According to r²SCAN+rVV10, the band of the O-H stretch of OH bonded to C and Hf (one mode per cell) at the reacting site after the step O-HfCl3* + glycol → O-HfCl2(OCH2CH2OH)* + HCl (earlier: HfCl4 binds at O-H and loses Cl as HCl) on alpha-cristobalite SiO2 (101) surface carrying 4.9 × 10¹⁴ single silanols/cm² (supercell cross-section 1.6 nm²) (remark: not checked against measurements; the product may have lower forms) has an out-of-plane IR intensity per cell of 41 km/mol.
According to r²SCAN molecular dynamics, the recoil ejection of Cl from the surface of amorphous HfO2 with 6.7 OH per nm², then modified (added HCl: 0.8 per nm²) (Cl coordinated to 1 Hf of the surface and sitting 1.27 Å below the top atom, one run after a 6.928 eV kick straight out along the normal, lateral cell area 1.19 nm², 0 K) (remark: a learned potential made the glass) has a net potential-energy increase ΔE_p after 8.7 fs of 0.40 eV, a net potential-energy increase ΔE_p after 17.7 fs of 1.02 eV, a net potential-energy increase ΔE_p after 26.7 fs of 1.58 eV, a net potential-energy increase ΔE_p after 35.7 fs of 2.03 eV, a net potential-energy increase ΔE_p after 46.2 fs of 2.43 eV and a net potential-energy increase ΔE_p after 56.7 fs of 2.77 eV.